Computed values

Formula; Symmetry; Case; Theory; Result
ordered InP0.2Sb0.8; I-4, #82; under an applied pressure of 3 GPa; PET-OMAD-S (machine-learned potential); "arithmetic mean of the Voigt and Reuss shear moduli 20.38 GPa; Hill-averaged Young's modulus 54.84 GPa; elastic stiffness coefficient c11 80.87 GPa; elastic stiffness coefficient c12 44.80 GPa; elastic stiffness coefficient c13 50.97 GPa; elastic stiffness coefficient c33 76.45 GPa"
MoZr2Si2; P4/mbm, #127; -; PET-OMAD-S (machine-learned potential); "arithmetic mean of the Voigt and Reuss shear moduli 95.43 GPa; Hill-averaged Young's modulus 237.9 GPa; elastic stiffness coefficient c11 278.6 GPa; elastic stiffness coefficient c12 122.4 GPa; elastic stiffness coefficient c13 99.18 GPa; elastic stiffness coefficient c33 222.6 GPa"
Fe3MnB4; C2/m, #12; -; MACE-MPA-0 (machine-learned potential); "arithmetic mean of the Voigt and Reuss shear moduli 176.1 GPa; Hill-averaged Young's modulus 416.0 GPa; highest zone-center phonon frequency of the computed cell 728.6 1/cm; energy difference ΔE with respect to the Pmm2 ordered configuration 0.143 meV/atom; ν_VRH 0.181; longitudinal acoustic velocity (polycrystalline average) 7.993 km/s"
Ca2SrTeN4; Pmn21, #31; -; PET-MAD-S 1.6 (machine-learned potential); "arithmetic mean of the Voigt and Reuss shear moduli 25.95 GPa; Hill-averaged Young's modulus 70.03 GPa; ν_VRH 0.350; longitudinal acoustic velocity (polycrystalline average) 5.307 km/s; speed of sound (shear waves, polycrystal) 2.552 km/s; ΘD (elastic) 324.1 K"
RuBaF6; R-3m, #166; -; SevenNet-0 (machine-learned potential); "arithmetic mean of the Voigt and Reuss shear moduli 12.99 GPa; Hill-averaged Young's modulus 35.52 GPa; elastic stiffness coefficient c11 61.50 GPa; elastic stiffness coefficient c12 41.39 GPa; elastic stiffness coefficient c13 27.77 GPa; elastic stiffness coefficient c33 86.78 GPa"
Au4CoGa; Cmmm; -; MACE-MPA-0 (machine-learned potential); "arithmetic mean of the Voigt and Reuss shear moduli 25.56 GPa; Hill-averaged Young's modulus 72.00 GPa; ν_VRH 0.408; longitudinal acoustic velocity (polycrystalline average) 3.270 km/s; speed of sound (shear waves, polycrystal) 1.286 km/s; ΘD (elastic) 170.8 K"
ordered CuIn0.5Al0.5O2; P2/m, #10; -; MACE-MPA-0 (machine-learned potential); "arithmetic mean of the Voigt and Reuss shear moduli 52.22 GPa; Hill-averaged Young's modulus 139.2 GPa; ν_VRH 0.333; longitudinal acoustic velocity (polycrystalline average) 6.085 km/s; speed of sound (shear waves, polycrystal) 3.045 km/s; ΘD (elastic) 440.9 K"
ZrSiC2; P63mc, #186; -; PET-OMat-S (machine-learned potential); "arithmetic mean of the Voigt and Reuss shear moduli 52.95 GPa; Hill-averaged Young's modulus 142.4 GPa; elastic stiffness coefficient c11 249.1 GPa; elastic stiffness coefficient c12 97.74 GPa; elastic stiffness coefficient c13 90.38 GPa; elastic stiffness coefficient c33 325.9 GPa"
Pd5Ag2Sb; I4/mmm; -; PET-MAD-S 1.6 (machine-learned potential); "arithmetic mean of the Voigt and Reuss shear moduli 46.59 GPa; Hill-averaged Young's modulus 124.8 GPa; elastic stiffness coefficient c11 182.9 GPa; elastic stiffness coefficient c12 88.44 GPa; elastic stiffness coefficient c13 115.7 GPa; elastic stiffness coefficient c33 163.6 GPa"
ErB2C; Pmma; -; PET-OMat-S (machine-learned potential); "arithmetic mean of the Voigt and Reuss shear moduli 127.1 GPa; Hill-averaged Young's modulus 303.6 GPa; ν_VRH 0.194; longitudinal acoustic velocity (polycrystalline average) 6.618 km/s; speed of sound (shear waves, polycrystal) 4.077 km/s; ΘD (elastic) 603.9 K"
Ca3N2; P63/mmc, #194; -; PET-OMAD-S (machine-learned potential); "arithmetic mean of the Voigt and Reuss shear moduli 32.31 GPa; Hill-averaged Young's modulus 84.08 GPa; elastic stiffness coefficient c11 113.8 GPa; elastic stiffness coefficient c12 68.71 GPa; elastic stiffness coefficient c13 41.59 GPa; elastic stiffness coefficient c33 107.8 GPa"
RuPt4Ni3Si4; Pm; -; SevenNet-0 (machine-learned potential); "arithmetic mean of the Voigt and Reuss shear moduli 26.99 GPa; Hill-averaged Young's modulus 77.48 GPa; ν_VRH 0.436; longitudinal acoustic velocity (polycrystalline average) 4.392 km/s; speed of sound (shear waves, polycrystal) 1.484 km/s; ΘD (elastic) 212.6 K"